DFT results

DFT (r2SCAN) gives an O atom (bonded to 2 In, 1 Ga and 1 Zn; 2.66 Å from the defect) at interstitial H (charge +1; as a hydroxyl; nearest metals Zn at 2.4 Å, Zn at 2.4 Å, In at 2.6 Å, Zn at 2.7 Å and In at 2.9 Å) in InGaZnO4 (amorphous, quench rate = 3 K/ps) (remark: not checked against measurements; a learned potential made the glass; without the cell's charged background, about 0.2 eV higher per unit of positive charge; with the core hole its sign may differ) an initial-state O 1s binding-energy shift (relative to its element's mean in the defect-free film) of 0.12 eV and an initial-state O 1s binding-energy shift (relative to the same atom without the defect) of -0.05 eV.